Simulation summary

C6H7N3O3 (P21/c), -0.8% biaxial strain in the (001) plane | rVV10 | E_strained − E_unstrained: 0.137 meV atom⁻¹ | avg. in-plane stress (+ = tension): -0.306 GPa
TiNi6Ga (No. 123), keeping the CoNi6Ga lattice | HSE06 | calculated Eg: 0.00 eV
B2 UBi | PBEsol+SOC | electronic density of states near the Fermi level (within about 0.2 eV): 2.378 states/eV per atom | largest local spin magnetic moment μ_spin: 2.316 μB | largest magnitude of the atomic orbital moment μL: 2.318 μB; vs expt.: UBi (Fm-3m): ordered moment 3 μB (for U, neutron diffraction)
Sr2RhNiSi2 (No. 115) | SevenNet-l3i5 (machine-learned potential) | volume: 24.7 Å3/atom